Computed values

water-induced In–As bond scission in aqueous In(OH)₂(H₂O)-AsH₂ (a molecular model of InAs), 1 extra explicit H2O, pure water, hydrolysis / r2SCAN-D4/SMD//B3LYP-D4 (remark: this method missed its lab check; a structure keeps a stray imaginary mode; includes the metal's uptake of water; the metal may hold too few waters) / Gibbs energy of the product complex relative to the separated reactants (25 °C) 51.5 kJ/mol
aqueous reaction Si(NH₂)(OH)₂-NHSiH₃ + F⁻ + NH₄⁺ (Si–N cleavage, silicon nitride cluster model), microsolvated by 3 additional H2O, c(preassociated etchant) = 1 mol/L, associative path / LC-ωPBE-D3(BJ)/SMD//B3LYP-D4 (remark: this method missed its lab check) / Gibbs energy of the product complex relative to the separated reactants (25 °C) -35.9 kJ/mol
aqueous Hf(OH)₃-OHf(OH)₃ + HF reaction (Hf–O cleavage, HfO₂ cluster model), extra explicit waters: 4, etchant: 1 M, path: new group binds to the metal first / r2SCAN-D4/SMD//B3LYP-D4 (remark: this method missed its lab check; includes the metal's uptake of water; the metal may hold too few waters; forms with a further bridge, which can be much lower, were left out) / Gibbs energy of the product complex relative to the separated reactants (25 °C) -135.3 kJ/mol
OH⁻-mediated Si–Ge bond breaking with N(CH₃)₄⁺ participation in the SiGe model compound SiH₂(OH)-GeH₃ in water, microsolvated by 3 additional H2O, c(preassociated etchant) = 1 mol/L, associative path / r2SCAN-D4/SMD//B3LYP-D4 (remark: this method missed its lab check) / Gibbs energy of the product complex relative to the separated reactants (25 °C) -96.0 kJ/mol
the aqueous cleavage of the Si-C bond of SiF3-C2H5 (a cluster model of a low-k film, as made or after a plasma) by HF2⁻, 3 further explicit waters, etchant at 1 mol/L, associative path / LC-ωPBE-D3(BJ)/SMD//B3LYP-D4 (remark: this method missed its lab check) / Gibbs energy of the product complex relative to the separated reactants (25 °C) -90.5 kJ/mol
the aqueous cleavage of the Al-O bond of Al(OH)2(H2O)-OSi(OH)3 (a cluster model of a silicate of Al) by HF, 3 further explicit waters, etchant at 1 mol/L, a path on which the metal first binds the new group / ωB97M-V/C-PCM//B3LYP-D4 (remark: this method missed its lab check; includes the metal's uptake of water; the metal may hold too few waters; forms with a further bridge, which can be much lower, were left out) / Gibbs energy of the product complex relative to the separated reactants (25 °C) -39.9 kJ/mol
reaction of HF(aq) with the low-k SiOCH model cluster SiF₃-CH₃ that cleaves the Si–C bond, 3 additional explicit water molecules, 1 M etchant, associative mechanism / DLPNO-CCSD(T)/CBS//B3LYP-D4 plus ωB97M-V/SMD solvation (remark: this method missed its lab check) / Gibbs energy of the product complex relative to the separated reactants (25 °C) -77.7 kJ/mol
the aqueous cleavage of the Mo-O bond of MoO2(OH)-OMoO2OH (a cluster model of MoO3) by H3PO4, 4 further explicit waters, etchant at 1 mol/L, a path on which the metal first binds the new group / LC-ωPBE-D3(BJ)/SMD//B3LYP-D4 (remark: this method missed its lab check; includes the metal's uptake of water; the metal may hold too few waters; forms with a further bridge, which can be much lower, were left out) / Gibbs energy of the product complex relative to the separated reactants (25 °C) -6.1 kJ/mol
F⁻-induced Zr–O bond scission in the ZrO₂ model cluster Zr(OH)F₂-OZr(OH)₃ in water, extra explicit waters: 3, etchant: 1 M, path: new group binds to the metal first / ωB97M-V/C-PCM//B3LYP-D4 (remark: this method missed its lab check; includes the metal's uptake of water; the metal may hold too few waters; forms with a further bridge, which can be much lower, were left out) / Gibbs energy of the product complex relative to the separated reactants (25 °C) -149.7 kJ/mol
HF-induced Ge–O bond rupture in the germanium model cluster GeH₂(GeH₃)–OH in aqueous media, 3 additional explicit water molecules, 1 M etchant, associative mechanism / r2SCAN-D4/SMD//B3LYP-D4 (remark: this method missed its lab check) / Gibbs energy of the product complex relative to the separated reactants (25 °C) 15.9 kJ/mol
aqueous cleavage of the Si-O bond of Si-OH at a corner of the cube Si8O12, whose other corners bear H (a cluster model of SiO2) by HF2⁻, 3 additional explicit water molecules, 1 M etchant, associative mechanism / ωB97M-V/SMD//B3LYP-D4 (remark: this method missed its lab check) / Gibbs energy of the product complex relative to the separated reactants (25 °C) 35.9 kJ/mol
aqueous Si-O scission with the H₃PO₄/H₃O⁺ pair as the etchant (Si(OH)₂F-OSi(OH)₃ cluster for SiO₂), microsolvated by 3 additional H2O, c(preassociated etchant) = 1 mol/L, associative path / r2SCAN-D4/SMD//B3LYP-D4 (remark: this method missed its lab check) / Gibbs energy of the product complex relative to the separated reactants (25 °C) 30.4 kJ/mol
reaction in which HF, acting with the H₃O⁺ cation, splits the Sc–O bond of Sc(OH)₂(H₂O)–OSi(OH)₃ (a cluster model of scandium silicate) in water, explicit solvation by 3 extra waters, 1 molar etchant in preassociated form, bond from metal to entering group formed first / ωB97M-V/C-PCM//B3LYP-D4 (remark: this method missed its lab check; includes the metal's uptake of water; the metal may hold too few waters; forms with a further bridge, which can be much lower, were left out) / Gibbs energy of the product complex relative to the separated reactants (25 °C) -145.8 kJ/mol
cleavage of the Si–N bond of the silicon nitride cluster model Si(NH₂)₃-NH₂ by HCl in aqueous solution, with 3 extra waters treated explicitly, 1 mol L⁻¹ preassembled etchant, direct pathway involving no adduct / DLPNO-CCSD(T)/CBS//B3LYP-D4 plus ωB97M-V/SMD solvation (remark: this method missed its lab check) / Gibbs energy of the product complex relative to the separated reactants (25 °C) -68.7 kJ/mol
cleavage of the Si–N bond of the silicon nitride cluster model Si(NH₂)₂(OH)-NHSiH₃ by H₃PO₄ in aqueous solution, with 1 more explicit water and 1 M etchant, adduct-forming associative path / LC-ωPBE-D3(BJ)/SMD//B3LYP-D4 (remark: this method missed its lab check) / Gibbs energy of the product complex relative to the separated reactants (25 °C) -64.8 kJ/mol
the aqueous cleavage of the Si-N bond of Si(NHSiH3)2(NH2)-NHSiH3 (a cluster model of silicon nitride) by H3PO4 with H3O⁺, 3 further explicit waters, etchant at 1 mol/L, its parts already together, associative path / ωB97M-V/C-PCM//B3LYP-D4 (remark: this method missed its lab check) / Gibbs energy of the product complex relative to the separated reactants (25 °C) -70.8 kJ/mol
aqueous cleavage of the Si-H bond of Si-H on the dimer of a nine-atom cage cut from Si(100) and capped with H (a cluster model of silicon) by HF with H3O⁺, with 3 extra waters treated explicitly, 1 mol L⁻¹ preassembled etchant, direct pathway involving no adduct / LC-ωPBE-D3(BJ)/SMD//B3LYP-D4 (remark: this method missed its lab check; a structure keeps a stray imaginary mode) / Gibbs energy of the product complex relative to the separated reactants (25 °C) -26.8 kJ/mol
F⁻-induced Si–O bond scission in the SiO₂ model cluster SiF₃-OSiH₃ in water, 2 additional explicit water molecules, 1 M etchant, associative mechanism / r2SCAN-D4/SMD//B3LYP-D4 (remark: this method missed its lab check) / Gibbs energy of the product complex relative to the separated reactants (25 °C) -39.7 kJ/mol
aqueous cleavage of the Ti-N bond of Ti(OH)3-NHTi(OH)3 (a cluster model of the oxidised surface of a nitride of Ti) by two HF, explicit solvation by 3 extra waters, 1 molar etchant in preassociated form, bond from metal to entering group formed first / r2SCAN-D4/SMD//B3LYP-D4 (remark: this method missed its lab check; includes the metal's uptake of water; the metal may hold too few waters; forms with a further bridge, which can be much lower, were left out) / Gibbs energy of the product complex relative to the separated reactants (25 °C) -174.8 kJ/mol
the aqueous cleavage of the Si-F bond of Si(OH)2F-F by water (helped by HF), 3 further explicit waters, etchant at 1 mol/L, associative path / LC-ωPBE-D3(BJ)/SMD//B3LYP-D4 (remark: this method missed its lab check) / Gibbs energy of the product complex relative to the separated reactants (25 °C) 30.0 kJ/mol
the aqueous cleavage of the Hf-O bond of HfF3-OHf(OH)3 (a cluster model of HfO2) by HF2⁻, 3 further explicit waters, etchant at 1 mol/L, a path on which the metal first binds the new group / ωB97M-V/SMD//B3LYP-D4 (remark: this method missed its lab check; includes the metal's uptake of water; the metal may hold too few waters; forms with a further bridge, which can be much lower, were left out) / Gibbs energy of the product complex relative to the separated reactants (25 °C) -194.9 kJ/mol
Hf-O bond breaking in the cluster Hf(OH)₃-OAl(OH)₂(H₂O), modelling doped or mixed HfO₂, by H₂O₂ in aqueous solution, the O-O bond of H₂O₂ kept intact, extra explicit waters: 3, etchant: 1 M, path: new group binds to the metal first / LC-ωPBE-D3(BJ)/SMD//B3LYP-D4 (remark: this method missed its lab check; includes the metal's uptake of water; the metal may hold too few waters; forms with a further bridge, which can be much lower, were left out) / Gibbs energy of the product complex relative to the separated reactants (25 °C) -71.4 kJ/mol
Si-Si bond-breaking attack of OH⁻(aq) on the Si(OH)₃-SiH₂F cluster model of silicon, 3 additional explicit water molecules, 1 M etchant, associative mechanism / DLPNO-CCSD(T)/CBS//B3LYP-D4 plus ωB97M-V/SMD solvation (remark: this method missed its lab check) / Gibbs energy of the product complex relative to the separated reactants (25 °C) -134.1 kJ/mol